Simulation summary

Task: estimate the r²SCAN, of the electrons alone, at long wavelengths result for BaCu2O4 (I4_1/a, tetragonal).
Answer: n 2.870 and birefringence 0.753

Task: estimate the r²SCAN, of the electrons alone, at long wavelengths result for BiRuTe (P2_1/c, monoclinic).
Answer: n 5.035 and birefringence 0.417

Task: estimate the r²SCAN, of the electrons alone, at long wavelengths result for CoTaO4 (P2/c, monoclinic).
Answer: n 2.693 and birefringence 0.132

Q: What does r²SCAN, of the electrons alone, at long wavelengths give for ordered Mg0.25Hg0.5Zn0.25S (I-42m, tetragonal)?
A: The n is 2.506 and the birefringence is 0.019.

Task: estimate the r²SCAN, of the electrons alone, at long wavelengths result for Sr2H3Br (P-3m1).
Answer: n 1.972 and birefringence 0.075

Q: What does r²SCAN, of the electrons alone give for KMgSb (P4/nmm)?
A: The n is 2.562 and the birefringence is 0.342.

Task: estimate the r²SCAN, of the electrons alone, at long wavelengths result for Rb2LiScF6 (P4/mmm, tetragonal).
Answer: n 1.489 and birefringence 0.019

Task: estimate the r²SCAN, of the electrons alone, at long wavelengths result for SrLu2Al2O7 (Ima2, orthorhombic).
Answer: n 1.779 and birefringence 0.012

Task: estimate the r²SCAN, of the electrons alone, at long wavelengths result for CsTaWO6 (Cm, monoclinic).
Answer: n 2.040 and birefringence 0.211

Task: estimate the r²SCAN, of the electrons alone, at long wavelengths result for RhSbAs (P2_1/c, monoclinic).
Answer: n 5.094 and birefringence 0.551

Task: estimate the r²SCAN, of the electrons alone, at long wavelengths result for Zr2N2Se (P6_3/mmc, hexagonal).
Answer: n 3.060 and birefringence 0.095

Task: estimate the r²SCAN, of the electrons alone, at long wavelengths result for ordered BaHf0.5Zr0.5O3 (Fm-3m, cubic).
Answer: n 2.101 and birefringence 0.000

Q: What does r²SCAN, of the electrons alone, at long wavelengths give for Rb2Cd(CO3)2 (R-3m, rhombohedral)?
A: The n is 1.645 and the birefringence is 0.183.

Q: What does r²SCAN, of the electrons alone, at long wavelengths give for BiCu2SbSe4 (Pmn2_1, orthorhombic)?
A: The n is 3.509 and the birefringence is 0.172.

Task: estimate the r²SCAN, of the electrons alone, at long wavelengths result for rhombohedral NaAsF6 (R-3).
Answer: n 1.358 and birefringence 0.002

Task: estimate the r²SCAN, of the electrons alone, at long wavelengths result for Na2ThTi3O9 (P2_1/c, monoclinic).
Answer: n 2.368 and birefringence 0.028

Q: What does r²SCAN, of the electrons alone, at long wavelengths give for BaCO3 (Pmmn, orthorhombic)?
A: The n is 1.750 and the birefringence is 0.168.
Experiment gives BaCO3 (witherite, Pnma) a refractive index of 1.6 (powder, pigment, direction-averaged) and a size of the birefringence of 0.148 (at 589 nm, gamma minus alpha).

Task: estimate the r²SCAN, of the electrons alone, at long wavelengths result for Na2NbSbO6 (P2_1/c, monoclinic).
Answer: n 2.085 and birefringence 0.010

Task: estimate the r²SCAN, of the electrons alone, at long wavelengths result for Ca2BN2Cl (R-3m, rhombohedral).
Answer: n 1.825 and birefringence 0.090

Task: estimate the r²SCAN, of the electrons alone, at long wavelengths result for LiNbRhTl (F-43m).
Answer: n 5.040 and birefringence 0.000

Q: What does r²SCAN, of the electrons alone, at long wavelengths give for Ga2GeO5 (C2/m, monoclinic)?
A: The n is 1.841 and the birefringence is 0.135.

Q: What does PBEsol, of the electrons alone, at long wavelengths give for Ac2MgHfO6 (P21/c)?
A: The n is 2.174 and the birefringence is 0.022.

Q: What does r²SCAN, of the electrons alone, at long wavelengths give for K2WO4 (C2/m)?
A: The n is 1.592 and the birefringence is 0.007.

Task: estimate the r²SCAN, of the electrons alone, at long wavelengths result for CsTa(BO3)2 (R3m, rhombohedral).
Answer: n 1.711 and birefringence 0.211